| Formula | Case | Method | Remark | Result |
|---|---|---|---|---|
| V_O near the interface of nitrided SiO$_{2}$ on Si(001) | 1.1 Å into the amorphous SiO2 from interface 1, at a site bonded to 2 Si, Fermi level at the VBM of Si, against O2 molecules | HISS | one site in one model; not checked against measurements | formation energy (charge +2) 8.15 eV; formation energy (charge +1) 8.05 eV; formation energy (charge 0) 5.80 eV |
| Hf(CH3NCH2)(N(CH3)2)3 adsorbed on Si-terminated HfSi(210) (axes b < c < a) | - | RPBE//rev-vdW-DF2 | the same calculation in rev-vdW-DF2 missed its lab check | formation energy (against Hf(s), CH4(g), NH3(g) and H2(g)) 7.78 eV |